| Formula | System | Method | Remark | Result |
|---|---|---|---|---|
| dissociative electron attachment to gas-phase SiFClBrI yielding SiFClBr⁻ + I | - | ωB97M-V//ωB97X-D3(BJ) | not checked against measurements | thermodynamic energy threshold E_thr at 0 K 0.13 eV |
| amorphous Si3N4 with 4.3 NH2 and 4.3 NH per nm² | reaction N-H* + Si(nPr)(OMe)3 → N-Si(nPr)(OMe)2* + MeOH (Si(nPr)(OMe)3 = trimethoxy(propyl)silane), 1.16 nm² cell | HSE06-D3(BJ)//r2SCAN+rVV10 | r2SCAN+rVV10 missed its lab check on barriers; its edge-sharing tetrahedra may be unusually reactive; one patch of a glass that a learned potential made; the slab has a lower form | barrier height measured from the adsorbed state 1.37 eV; apparent barrier (transition state vs. separated reactants) 0.40 eV |
| a-MoO3 with 4.1 OH/nm² (Mo native oxide model) | reaction O-H* + MoCl5 → O-MoCl4* + HCl at a full inhibitor layer of aniline (bound by aniline + OH* → C6H6N* + H2O; 2.7 per nm²), less one molecule per cell,, 1.46 nm² cell | optB88-vdW//r2SCAN+rVV10 | not checked against measurements; one patch of a glass that a learned potential made | ΔE, separated reactants → adsorbed products -1.15 eV |
| B/La co-substituted wurtzite AlN with cation-site fractions of 8.33% B and 8.33% La | stress-free, one quasi-random Al40B4La4N48 cell | DFT (LDA) | the same calculation in r2SCAN+rVV10 missed its lab check | ε∞,⊥ 5.19; high-frequency dielectric constant parallel to the c axis 5.26 |
| bond scission of adsorbed CH3Br that gives CH3* and Br* on molybdenum (321) | - | optB88-vdW//rev-vdW-DF2 | the same calculation in rev-vdW-DF2 missed its lab check | forward activation barrier from the adsorbed reactant 0.08 eV; transition-state level on the energy profile, with the gas-phase reactant as zero -0.96 eV |
| interstitial hydrogen close to the interface between Al2O3 and Al0.25Ga0.75N(0001) | 3.8 Å into the amorphous Al2O3 from interface 1, the Ga face, (0001), of Al0.25Ga0.75N against Al2O3, bonded to 1 O at charge +1, bonded to 2 Al at charge -1 | HISS | one site in one model; shallow levels aren't counted; its depth differs with its charge | charge state with minimum formation energy at the Al0.25Ga0.75N VBM 1 e; lowest-energy charge state with the Fermi level at the Al0.25Ga0.75N CBM -1 e |
| a-In-Ga-O (cation ratio In:Ga = 1:2) | O atom (bonded to 1 In and 2 Ga; 3.06 Å from the defect) at interstitial H (charge -1; as a hydroxyl; nearest metals Ga at 2.3 Å, Ga at 2.5 Å, In at 2.7 Å, Ga at 2.9 Å and In at 3.1 Å) | LAK on r2SCAN geometries | such values missed their lab check; a learned potential made the glass; metals trap two of the electrons, and in HSE06 such forms are almost never as stable as charge +1 | oxygen-17 quadrupolar coupling C_Q 4.66 MHz |
| the gas-phase reaction Ga(dmamp)3 → Ga(dmamp)2 + dmamp | dmamp: 1-dimethylamino-2-methyl-2-propoxo | a collision-limit estimate on PBE0-D3(BJ) | not checked against measurements | log₁₀ of the upper-bound high-pressure-limit rate coefficient in s⁻¹ at 200 °C -17.9; log₁₀ of the upper-bound high-pressure-limit rate coefficient in s⁻¹ at 300 °C -10.9; log₁₀ of the upper-bound high-pressure-limit rate coefficient in s⁻¹ at 400 °C -5.9 |
| the reaction CH2CCHC* → CHCCHC* + H* on Rh(111) | - | optB88-vdW//rev-vdW-DF2 | the same calculation in rev-vdW-DF2 missed its lab check | forward activation barrier from the adsorbed reactant 0.85 eV |
| isolated slab with 5 metal-atom layers built from bulk P21/c HfO2 in the (111) orientation | with 3 H2O taken up on each face per 49 Å² cell | r2SCAN+rVV10 | the same calculation in HSE06 missed its lab check; sensitive to the arrangement of H; the k-mesh can miss a band edge | IE from the bulk valence band edge (two-face mean) 6.67 eV |
| an adlayer of CH3C on Co(0001) | 0.85 nm² cell | rev-vdW-DF2 | - | electron work function at a surface coverage of 1.2 nm⁻² 4.75 eV; mean Bader charge per adsorbate at 1.2 per nm² -0.40 e; electron work function at a surface coverage of 3.5 nm⁻² 4.16 eV; mean Bader charge per adsorbate at 3.5 per nm² -0.41 e; electron work function at a surface coverage of 4.7 nm⁻² 3.96 eV; mean Bader charge per adsorbate at 4.7 per nm² -0.41 e |
| the reaction CH3C(CH)NCCHN* → CH3C(C)NCCHN* + H* on Al/Co-terminated CoAl(110) | - | r2SCAN+rVV10//rev-vdW-DF2 | not checked against measurements; the energy of spin polarization is rev-vdW-DF2's; the slab's lower magnetic state isn't used | ΔE_rxn (species adsorbed separately) -0.19 eV |